Computed values

[r2SCAN, with independent particles] Sc₄As₃Se (Pm-3m): k (film, λ = 365 nm) = 1.92, thin-film refractive index (n) at λ = 365 nm = 2.96
[r2SCAN, with independent particles] GaPtCa (Pnma): k (film, λ = 365 nm) = 2.47, thin-film refractive index (n) at λ = 365 nm = 1.89
[r2SCAN with the gap of HSE06, with independent particles] TaTiCaNaO₆ (P2₁): k (film, λ = 365 nm) = 0.00, thin-film refractive index (n) at λ = 365 nm = 2.34
[r2SCAN with the gap of HSE06, with independent particles] AlNi₂Hf₂As (I-42d): k (film, λ = 365 nm) = 2.62, thin-film refractive index (n) at λ = 365 nm = 3.83
[r2SCAN with the gap of HSE06, with independent particles] pyrite-type RuTe₂: k (film, λ = 365 nm) = 2.45, thin-film refractive index (n) at λ = 365 nm = 4.52
[r2SCAN+D4, with independent particles] W₆Ta (R-3m): k (film, λ = 365 nm) = 2.86, thin-film refractive index (n) at λ = 365 nm = 3.20
[r2SCAN+U, with independent particles] WO2 (P42/mnm): k (film, λ = 365 nm) = 0.12, thin-film refractive index (n) at λ = 365 nm = 1.99
[r2SCAN+U, with independent particles] Nb2MoO3 (P4/mmm): k (film, λ = 365 nm) = 1.97, thin-film refractive index (n) at λ = 365 nm = 2.23
[r2SCAN, with independent particles] GaMgY (P6₃/mmc): k (film, λ = 365 nm) = 2.63, thin-film refractive index (n) at λ = 365 nm = 2.85
[r2SCAN with the gap of HSE06, with independent particles] Ir₈V₃NbSc₄Sb₈ (C2): k (film, λ = 365 nm) = 2.37, thin-film refractive index (n) at λ = 365 nm = 3.96
[r2SCAN, with independent particles] W2MoReC4 (Amm2): k (film, λ = 365 nm) = 2.41, thin-film refractive index (n) at λ = 365 nm = 4.02
[r2SCAN with the gap of HSE06, with independent particles] AlIn₃LiGeSb₃ (Cm): k (film, λ = 365 nm) = 2.38, thin-film refractive index (n) at λ = 365 nm = 4.11
[r2SCAN+rVV10 with the gap of HSE06, with independent particles] Ru₈Zn₃Te₁₉ (Cmc2₁): k (film, λ = 365 nm) = 2.31, thin-film refractive index (n) at λ = 365 nm = 4.23
[r2SCAN, with independent particles] Os₂FeTi₅O (P4/mmm): k (film, λ = 365 nm) = 3.31, thin-film refractive index (n) at λ = 365 nm = 3.32
[r2SCAN with the gap of HSE06, with independent particles] ZrTiO4 (P2/c): k (film, λ = 365 nm) = 0.00, thin-film refractive index (n) at λ = 365 nm = 2.42
[r2SCAN with the gap of HSE06, with independent particles] Ti₃Sc₂O₉ (Cmc2₁): k (film, λ = 365 nm) = 0.00, thin-film refractive index (n) at λ = 365 nm = 2.34